Calculated properties

low-density amorphous InGaZnO4 (5.24 g/cm³), Ga atom (bonded to 4 O at 1.83 to 1.86 Å), pristine, quenched model 3 by LAK on r2SCAN geometries (remark: such values missed their lab check; a learned potential made the glass) → gallium-71 quadrupolar coupling C_Q 10.3 MHz